First-principles data

HSE06 predicts that CaMg$_2$Bi$_2$ (P$\bar{3}$m1, No. 164) (at 2 GPa) has a calculated E$_{gap}$ of 1.17 eV. r2SCAN predicts that CsNaLiAs (R3m, No. 160) has a calculated E$_{gap}$ of 0.34 eV. HSE06 predicts that YPtAuAg (I$\bar{4}$m2, No. 119) has a calculated E$_{gap}$ of 0.00 eV. HSE06 gives Y$_2$SnSe (R$\bar{3}$m, No. 166) a calculated E$_{gap}$ of 0.00 eV.